crystal  case  functional  remark  result
Bi-doped polar orthorhombic ZrO2 (Pca2₁) with Bi on 18.8% of cation sites and charge-compensating vacancies on 4.69% of O sites  stress-free, one quasi-random Zr26Bi6O61 cell, lowest unconstrained path found for polarization reversal in 32 formula units  r2SCAN+rVV10  a more distorted form of the stress-free polar phase is lower  volume per cation site (TS) 35.31 Å³; calculated band gap (at the transition state) 2.6 eV
tetragonal (P42/nmc) Hf0.5Zr0.5O2 with Ce on 6.25% of the cation sites  clamped to the polar phase's (111) plane at 0% biaxial strain, in its own lowest orientation, one quasi-random Hf15Zr15Ce2O64 cell  r2SCAN+rVV10  -  unit-cell volume per cation site 33.75 Å³; mean in-plane stress (tensile positive) 0.3 GPa
Ni-doped polar orthorhombic ZrO2 (Pca2₁) with Ni on 9.38% of cation sites and charge-compensating vacancies on 4.69% of O sites  stress-free, one quasi-random Zr29Ni3O61 cell, uniform polarization reversal through the tetragonal structure  r2SCAN+rVV10  -  volume per cation site (TS) 33.50 Å³; calculated band gap (at the transition state) 2.2 eV
polar orthorhombic (Pca21) ZrO2 with N on 3.12% of the anion sites and H on 3.12% of the anion sites  stress-free, Zr32O60N2H2 cell  r2SCAN+rVV10  -  unit-cell volume per cation site 33.97 Å³; avg. polar displacement of anions vs. ideal fluorite lattice sites 0.281 Å
Sc-doped wurtzite GaN with Sc on 16.7% of cation sites, filling adjacent (0001) planes one after another  stress-free, Ga40Sc8N48 cell  r2SCAN+rVV10  -  unit-cell volume per cation site 23.59 Å³; c-to-a ratio 1.621; ū (cell-averaged internal parameter) 0.3783
Sr-doped polar orthorhombic Hf0.5Zr0.5O2 (Pca2₁) with Sr on 3.12% of cation sites and charge-compensating vacancies on 1.56% of O sites  stress-free, one quasi-random Zr16Hf15SrO63 cell, uniform polarization reversal with the polar and spacer layers swapping roles  r2SCAN+rVV10  -  volume per cation site (TS) 33.86 Å³; calculated band gap (at the transition state) 4.3 eV
Y,Ga-codoped polar orthorhombic (Pca2_1) ZrO2 with Y on 3.12% and Ga on 3.12% of the cation sites and compensating vacancies on 1.56% of the O sites  stress-free, one quasi-random Zr30YGaO63 cell, uniform polarization reversal through the tetragonal structure  r2SCAN+rVV10  -  volume per cation site (TS) 33.97 Å³; calculated band gap (at the transition state) 4.2 eV
monoclinic (P21/c) Hf0.5Zr0.5O2 with La on 6.25% of the cation sites and compensating vacancies on 1.56% of the O sites  clamped to the polar phase's (111) plane at -3% biaxial strain, in its own lowest orientation, one quasi-random Hf15Zr15La2O63 cell  r2SCAN+rVV10  -  unit-cell volume per cation site 34.24 Å³; mean in-plane stress (tensile positive) -6.4 GPa
nonpolar orthorhombic Pbcn polymorph of HfO2 at an Ca cation fraction of 3.12% and a compensating O-vacancy site fraction of 1.56%  clamped to the polar phase's (111) plane at +3% biaxial strain, in its own lowest orientation, one quasi-random Hf31CaO63 cell  r2SCAN+rVV10  -  unit-cell volume per cation site 36.12 Å³; mean in-plane stress (tensile positive) 4.1 GPa
vacancy-compensated Ca-doped zinc-blende Al0.67Sc0.33N (6.25% of cation sites substituted, 2.08% of N sites vacant)  stress-free, one quasi-random Al29Sc16Ca3N47 cell  r2SCAN+rVV10  -  unit-cell volume per cation site 24.13 Å³
NaCl-type ZnO with Sr substituting 25% of the cations  stress-free, one quasi-random Zn36Sr12O48 cell  r2SCAN+rVV10  -  unit-cell volume per cation site 23.39 Å³
layered h-GaN (constrained flat) doped with 8.33 cat.% Be and with O on 8.33% of the anion sites  stress-free, one quasi-random Ga44Be4N44O4 cell  r2SCAN+rVV10  -  unit-cell volume per cation site 21.79 Å³; c-to-a ratio 1.459
wurtzite AlN alloyed with Zn and Ti at 16.7% and 16.7% of the cation sites, respectively  (0001) film at +3% biaxial strain, one quasi-random Al32Zn8Ti8N48 cell  r2SCAN+rVV10  -  unit-cell volume per cation site 22.49 Å³; c-to-a ratio 1.501; ū (cell-averaged internal parameter) 0.3955; mean in-plane stress (tensile positive) 10.1 GPa
h-BN-like Al0.67Sc0.33N with 6.25% Ti and 2.08% compensating vacancies on the cation sublattice, constrained to be planar  stress-free, one quasi-random Al28Sc16Ti3N48 cell  r2SCAN+rVV10  -  unit-cell volume per cation site 22.05 Å³; c-to-a ratio 1.244
polar orthorhombic (Pca21) ZrO2 with Ce on 6.25% of the cation sites, with the dopants filling adjacent cation planes in turn, normal to the polar phase's c axis  stress-free, Zr30Ce2O64 cell, uniform polarization reversal with the polar and spacer layers swapping roles  r2SCAN+rVV10  -  volume per cation site (TS) 34.40 Å³; calculated band gap (at the transition state) 2.6 eV
wurtzite AlN with La on 8.33% of the cation sites  (0001) film at +3% biaxial strain, one quasi-random Al44La4N48 cell, uniform polarization reversal through the layered hexagonal structure  r2SCAN+rVV10  -  volume per cation site (TS) 20.86 Å³; (c/a)_TS 1.371; calculated band gap (at the transition state) 2.8 eV
antipolar orthorhombic (Pbca) Hf0.5Zr0.5O2 with Al on 6.25% of the cation sites and compensating vacancies on 1.56% of the O sites  clamped to the polar phase's (001) plane at 0% biaxial strain, in its own lowest orientation, one quasi-random Hf15Zr15Al2O63 cell  r2SCAN+rVV10  -  unit-cell volume per cation site 32.87 Å³; mean in-plane stress (tensile positive) -0.4 GPa
t-HfO2:Mg (P42/nmc) with 3.12% Mg on the cation sublattice and 1.56% charge-compensating V_O on the O sublattice  clamped to the polar phase's (111) plane at -2% biaxial strain, in its own lowest orientation, one quasi-random Hf31MgO63 cell  r2SCAN+rVV10  the tetragonal cell is distorted, and is tetragonal only on average  unit-cell volume per cation site 32.80 Å³; mean in-plane stress (tensile positive) -2.7 GPa
Pca2₁ HfO2 with La on 6.25% and Ta on 6.25% of the cation sites  (001) film at +2% biaxial strain, one quasi-random Hf28La2Ta2O64 cell  r2SCAN+rVV10  -  unit-cell volume per cation site 34.72 Å³; avg. polar displacement of anions vs. ideal fluorite lattice sites 0.254 Å; mean in-plane stress (tensile positive) 7.9 GPa
Pca2₁ Hf0.5Zr0.5O2 with Ga on 3.12% and Ta on 3.12% of the cation sites  stress-free, one quasi-random Hf15Zr15GaTaO64 cell, lowest unconstrained path found for polarization reversal in 32 formula units  r2SCAN+rVV10  -  volume per cation site (TS) 33.36 Å³; calculated band gap (at the transition state) 4.5 eV
t-HfO2:Cr (P42/nmc) with 18.8% Cr on the cation sublattice and 4.69% charge-compensating V_O on the O sublattice  stress-free, one quasi-random Hf26Cr6O61 cell  r2SCAN+rVV10  the tetragonal cell is distorted, and is tetragonal only on average  unit-cell volume per cation site 32.04 Å³; total spin magnetic moment per cell, from a ferromagnetic starting configuration 18 Bohr magnetons
antipolar orthorhombic (Pbca) Hf0.5Zr0.5O2 with Ti on 6.25% of the cation sites  clamped to the polar phase's (001) plane at -1% biaxial strain, in its own lowest orientation, one quasi-random Hf15Zr15Ti2O64 cell  r2SCAN+rVV10  -  unit-cell volume per cation site 32.69 Å³; mean in-plane stress (tensile positive) -2.8 GPa
planar-constrained hexagonal h-AlN with 25% of the cations replaced by Mg and 25% by Ti  stress-free, one quasi-random Al24Mg12Ti12N48 cell  r2SCAN+rVV10  -  unit-cell volume per cation site 21.13 Å³; c-to-a ratio 1.235
polar orthorhombic (Pca21) ZrO2 with Ga on 12.5% of the cation sites and F on 6.25% of the anion sites  stress-free, one quasi-random Zr28Ga4O60F4 cell  r2SCAN+rVV10  -  unit-cell volume per cation site 33.83 Å³; avg. polar displacement of anions vs. ideal fluorite lattice sites 0.214 Å
charge-compensated Ta-doped polar orthorhombic HfO2 (Pca2_1) with Ta on 12.5% and vacancies on 3.12% of the cation sites  stress-free, one quasi-random Hf27Ta4O64 cell  r2SCAN+rVV10  -  unit-cell volume per cation site 32.77 Å³; avg. polar displacement of anions vs. ideal fluorite lattice sites 0.292 Å
Mg:ZrO2 in the antipolar Pbca phase, 3.12 cation% Mg, with compensating V_O on 1.56% of O sites  clamped to the polar phase's (001) plane at 0% biaxial strain, in its own lowest orientation, one quasi-random Zr31MgO63 cell  r2SCAN+rVV10  -  unit-cell volume per cation site 33.53 Å³; mean in-plane stress (tensile positive) -1.0 GPa
wurtzite AlN alloyed with Be and Si at 16.7% and 16.7% of the cation sites, respectively  stress-free, one quasi-random Al32Be8Si8N48 cell  r2SCAN+rVV10  -  unit-cell volume per cation site 19.47 Å³; c-to-a ratio 1.603; ū (cell-averaged internal parameter) 0.3804
ZrO2:Y (Pca2₁, Y on 6.25% of cation sites, 1.56% of O sites vacant for charge balance), dopants filling adjacent (010) cation planes in turn  stress-free, Zr30Y2O63 cell  r2SCAN+rVV10  -  unit-cell volume per cation site 34.25 Å³; avg. polar displacement of anions vs. ideal fluorite lattice sites 0.270 Å
monoclinic (P21/c) Hf0.5Zr0.5O2 with Ba on 6.25% of the cation sites and compensating vacancies on 3.12% of the O sites  clamped to the polar phase's (111) plane at -2% biaxial strain, in its own lowest orientation, one quasi-random Hf15Zr15Ba2O62 cell  r2SCAN+rVV10  -  unit-cell volume per cation site 34.84 Å³; mean in-plane stress (tensile positive) -2.8 GPa
wurtzite AlN with Sc on 33.3% of the cation sites  (0001) film at +3% biaxial strain, one quasi-random Al32Sc16N48 cell  r2SCAN+rVV10  -  unit-cell volume per cation site 23.32 Å³; c-to-a ratio 1.420; ū (cell-averaged internal parameter) 0.4168; mean in-plane stress (tensile positive) 7.2 GPa
antipolar orthorhombic HfO2 (space group Pbca) in which gadolinium and scandium substitute for 6.25% and 6.25% of the cations, respectively, and 3.12% of the oxygen sites are left empty to compensate  stress-free, one quasi-random Hf28Gd2Sc2O62 cell  r2SCAN+rVV10  -  unit-cell volume per cation site 33.48 Å³
La,Ge-codoped polar orthorhombic (Pca2_1) ZrO2 with La on 6.25% and Ge on 3.12% of the cation sites and compensating vacancies on 1.56% of the O sites  stress-free, one quasi-random Zr29La2GeO63 cell  r2SCAN+rVV10  -  unit-cell volume per cation site 34.60 Å³; avg. polar displacement of anions vs. ideal fluorite lattice sites 0.233 Å